Simulation summary

[DFT (r2SCAN)] a-InGaZnO (In:Ga:Zn = 5:1:6), O atom (bonded to 1 In and 2 Ga; 2.87 Å from the defect) at an O vacancy holding one H (charge +1; as H on metal; the missing O was bonded to 2 In and 2 Zn; nearest metals Zn at 2.0 Å, In at 2.1 Å, In at 2.1 Å, Ga at 3.7 Å and Ga at 3.7 Å) (remark: such values missed their lab check; a learned potential made the glass; includes a lasting rearrangement of the glass): quadrupole coupling C_Q of ¹⁷O = 4.34 MHz, field-gradient asymmetry η = 0.30
[hybrid DFT (HSE06)] zinc-blende GaP (F-43m), Te on P's site next to a vacancy of Ga, in its lowest form at each charge (remark: it may have changed its form; not checked against measurements): change in formation energy at -2% biaxial strain in the (001) plane in the most favourable orientation (charge -1, Fermi level at the valence band top) = -151 meV
[DFT (r2SCAN)] a-InGaZnO (In:Ga:Zn = 2:3:1), In atom (bonded to 6 O; 3.92 Å from the defect) at interstitial H (charge +1; as a hydroxyl; nearest metals Ga at 2.4 Å, Ga at 2.6 Å, In at 2.7 Å, Ga at 2.8 Å and Ga at 3.0 Å) (remark: not checked against measurements; a learned potential made the glass; without the cell's charged background, about 0.2 eV higher per unit of positive charge; with the core hole its sign may differ): initial-state In 1s binding-energy shift (relative to its element's mean in the defect-free film) = 0.33 eV, initial-state In 1s binding-energy shift (relative to the same atom without the defect) = -0.17 eV
[r2SCAN+rVV10//rev-vdW-DF2] SiH₂Cl₂* → SiHCl₂* + H* on Si-terminated PtSi(011) (b < a < c) with 15.8 Si nm⁻² preadsorbed, simulation cell of 1.58 nm² in the surface plane (remark: the same calculation in rev-vdW-DF2 missed its lab check on clean surfaces' barriers; the search may have missed a lower arrangement of the layer): activation barrier from the adsorbed reactant = 0.67 eV, energy of the transition state relative to the gas-phase reactant = 0.24 eV